DFT results

intermetallic LaScIr [No. 129] | r²SCAN | product of resistivity and electron mean free path along the least favourable axis 13.3 ×10⁻¹⁶ Ω m²
intermetallic Sc4Ni3 [No. 12] | r²SCAN | product of resistivity and electron mean free path along the least favourable axis 20.2 ×10⁻¹⁶ Ω m²